{"compound": "ZrTi2In5", "space_group": "I4/mmm", "method": "PBEsol", "lowest Γ-point phonon frequency excluding acoustic modes (imaginary reported as negative) [1/cm]": 83.57}
{"compound": "ordered AlAs0.25Sb0.75", "space_group": "P3m1", "method": "PBEsol", "lowest Γ-point phonon frequency excluding acoustic modes (imaginary reported as negative) [1/cm]": 39.97}